Computed values

vacuum-separated ZrO2 (100) slab containing 6 cation layers and constructed from the monoclinic structure (space group P21/c), at -1.5% biaxial strain, bare
functional: r2SCAN on r2SCAN+rVV10 geometries
remark: not checked against measurements
surface energy (mean of both faces, relative to the equally strained crystal): 1.8 J/m²
energy relative to the bulk monoclinic (P21/c) phase without strain: 522.7 meV per cation
energy of the equally strained crystal that it was cut from relative to the bulk monoclinic (P21/c) phase without strain: 25.1 meV per cation
magnitude of the difference between its faces' vacuum levels: 0.00 eV

vacuum-separated Hf0.5Zr0.5O2 (110) slab containing 8 cation layers and constructed from the monoclinic structure (space group P21/c), Hf and Zr in alternate planes, with 1 × (O replaced by 2 F) on each face per 38 Å² cell
functional: PBEsol on r2SCAN+rVV10 geometries
remark: not checked against measurements
surface energy (mean of both faces, relative to the crystal and free HF and H2O at 0 K): 0.4 J/m²
energy relative to the bulk monoclinic (P21/c) phase and free HF and H2O at 0 K: 106.4 meV per cation
energy of the crystal that it was cut from relative to the bulk monoclinic (P21/c) phase: 0.1 meV per cation
energy change from the bare film (per O replaced by 2 F, taking up HF and giving off H2O, negative if favorable): -2.608 eV
magnitude of the difference between its faces' vacuum levels: 0.04 eV

unsupported ultrathin film of alpha-phase Al2O3 (corundum, R-3c) consisting of 12 cation layers parallel to (10-10), indexed on a 4.8 × 4.8 × 13.0 Å cell, with 6 H2O taken up on each face per 62 Å² cell
functional: LDA on r2SCAN+rVV10 geometries
remark: the same calculation in r2SCAN+rVV10 missed its lab check
surface energy (mean of both faces, relative to the crystal and free H2O at 0 K): -0.8 J/m²
energy change from the bare film (per H2O taken up, negative if favorable): -2.188 eV

free-standing rutile (P42/mnm) TiO2(110) slab with 4 cation layers, in-plane lattice relaxed, with areas as cut, bare
functional: one-shot HSE06 on r2SCAN+rVV10 orbitals and geometries
remark: not checked against measurements
surface energy (mean of both faces): 0.4 J/m²

a free-standing (110) film of 8 cation layers cut from polar orthorhombic (Pca21) HfO2, polar axis c, with 3 HF taken up on each face per 36 Å² cell
functional: PBEsol on r2SCAN+rVV10 geometries
remark: not checked against measurements
surface energy (mean of both faces, relative to the crystal and free HF at 0 K): -1.0 J/m²
energy relative to the bulk monoclinic (P21/c) phase and free HF at 0 K: -220.1 meV per cation
energy of the crystal that it was cut from relative to the bulk monoclinic (P21/c) phase: 60.0 meV per cation
energy change from the bare film (per HF taken up, negative if favorable): -2.024 eV

free-standing β-Ga2O3 (001) slab (C2/m phase) with 6 cation layers, indexed on a 12.2 × 3.0 × 5.8 Å cell, 2×1 cell, with 2 × (O replaced by 2 F) on each face per 37 Å² cell
functional: one-shot HSE06 on r2SCAN+rVV10 orbitals and geometries
remark: not checked against measurements
surface energy (mean of both faces, relative to the crystal and free HF and H2O at 0 K): -0.3 J/m²
energy relative to the bulk β (C2/m) phase and free HF and H2O at 0 K: -58.1 meV per cation
energy change from the bare film (per O replaced by 2 F, taking up HF and giving off H2O, negative if favorable): -2.031 eV
change in ionisation energy from the bare film (from the bulk band edge, mean of both faces): 0.59 eV

Rh2Si(100) surface [Pnma], outer planes as cut: Si/Si/Rh/Rh at depths of 0.0/0.3/0.7/1.4 Å, axes: 5.5 × 3.9 × 7.4 Å
functional: optB88-vdW//rev-vdW-DF2
remark: not checked against measurements
surface energy (at mid-range chemical potentials): 2.0 J/m²

Ta [Im-3m], (9 9 -2) face, unreconstructed, vicinal to (110)
functional: PBEsol
remark: not checked against measurements
surface energy: 2.8 J/m²

freestanding (10-10)-oriented film of wurtzite ZnO (P63mc, 5 cation layers thick), bare
functional: r2SCAN+rVV10
remark: not checked against measurements
surface energy (mean of both faces): 1.3 J/m²
energy relative to the bulk wurtzite (P63mc) phase: 271.0 meV per cation
magnitude of the difference between its faces' vacuum levels: 0.01 eV

IrAl(100) surface [Pm-3m], outer planes as cut: Al/Ir/Al/Ir at depths of 0.0/1.5/3.0/4.5 Å
functional: rev-vdW-DF2
remark: not checked against measurements
surface energy (at mid-range chemical potentials): 2.7 J/m²
surface energy (Al-poor limit): 3.4 J/m²
surface energy (Al-rich limit): 2.1 J/m²

free-standing rutile (P42/mnm) GeO2(001) slab with 7 cation layers, bare
functional: one-shot HSE06 on r2SCAN+rVV10 orbitals and geometries
remark: not checked against measurements
surface energy (mean of both faces): 2.2 J/m²
energy relative to the bulk rutile (P42/mnm) phase: 770.9 meV per cation

a free-standing (100) film of 6 cation layers cut from body-centred tetragonal (P42/mnm) GaN, indexed on a 5.5 × 5.5 × 3.2 Å cell, 2×1 cell, with 2 HF taken up on each face per 35 Å² cell
functional: one-shot HSE06 on r2SCAN+rVV10 orbitals and geometries
remark: not checked against measurements
surface energy (mean of both faces, relative to the crystal and free HF at 0 K): -0.7 J/m²
energy relative to the bulk wurtzite (P63mc) phase and free HF at 0 K: -22.4 meV per cation
energy of the crystal that it was cut from relative to the bulk wurtzite (P63mc) phase: 104.0 meV per cation
energy change from the bare film (per HF taken up, negative if favorable): -2.066 eV

PtSi [Pnma], (201) surface, outer planes as cut: Si/Si/Pt/PtSi at depths of 0.0/0.3/0.6/0.9 Å, axes: 5.7 × 3.6 × 6.0 Å
functional: r2SCAN+rVV10//rev-vdW-DF2
remark: not checked against measurements
surface energy (at mid-range chemical potentials): 2.0 J/m²

CoSi(301) surface [P213], outer planes as cut: Co/Si/Si/Si2 at depths of 0.0/0.3/0.4/0.6 Å
functional: r2SCAN+rVV10//rev-vdW-DF2
remark: not checked against measurements
surface energy (at mid-range chemical potentials): 2.7 J/m²

ScSi(110) surface [Cmcm], outer planes as cut: Si/Si/Sc/Sc at depths of 0.0/0.6/1.6/2.7 Å, axes: 4.0 × 9.9 × 3.7 Å
functional: rev-vdW-DF2
remark: not checked against measurements
surface energy (at mid-range chemical potentials): 2.0 J/m²
surface energy (Si-poor limit): 2.5 J/m²
surface energy (Si-rich limit): 1.5 J/m²

ZrSi2(110) surface [Cmcm], outer planes as cut: Si/Si/Zr/Zr at depths of 0.0/0.7/1.2/2.0 Å, axes: 3.7 × 14.8 × 3.7 Å
functional: rev-vdW-DF2
remark: not checked against measurements
surface energy: 2.4 J/m²